{"compound": "SrCu2O2", "space_group": "I41/amd", "system": "+2.25% uniaxial strain along [110]", "method": "HSE", "mean lateral strain ε_lat [%]": -0.761}
{"compound": "trigonal Rb3Cs3Cd6AsP5", "space_group": "P31m, trigonal", "system": "uniaxial [1-100] strain of -2.25%", "method": "HSE", "mean lateral strain ε_lat [%]": 0.564}
{"compound": "rhombohedral ordered In0.25Ga0.75Sb0.75As0.25", "space_group": "R3m, rhombohedral", "system": "uniaxial [11-20] strain of -2%", "method": "r²SCAN", "mean lateral strain ε_lat [%]": 0.461}
{"compound": "trigonal NiAuAgIn2", "space_group": "P3m1, trigonal", "system": "uniaxial [11-20] strain of -2%", "method": "r²SCAN", "mean lateral strain ε_lat [%]": 0.960}
{"compound": "tetragonal RhPt8", "space_group": "I4/mmm, tetragonal", "system": "uniaxial [001] strain of -1.5%", "method": "r²SCAN", "mean lateral strain ε_lat [%]": 0.635}
{"compound": "CrPt7", "space_group": "I4/mmm", "system": "-3% uniaxial strain along [001]", "method": "r²SCAN", "mean lateral strain ε_lat [%]": 1.219}
{"compound": "tetragonal Gd3S2F4", "space_group": "I4/mmm, tetragonal", "system": "uniaxial [001] strain of -1.5%", "method": "GGA-PBEsol", "mean lateral strain ε_lat [%]": 0.418}
{"compound": "trigonal TiCo2NiSi5", "space_group": "P3m1, trigonal", "system": "uniaxial [11-20] strain of -0.8%", "method": "r²SCAN", "mean lateral strain ε_lat [%]": 0.257}